First-principles data

* Ru3NdB2 [#191]: r2SCAN meta-GGA interband ε2 (0.5 eV) 55, interband ε2 (0.75 eV) 58, interband ε2 (1 eV) 56, interband ε2 (1.25 eV) 39, interband ε2 (1.5 eV) 19, interband ε2 (2 eV) 14